DFT results

Na2Bi2O2SSe [P4mm] was studied in GW (G0W0@r2SCAN), where its calculated smallest direct gap equals 2.409 eV.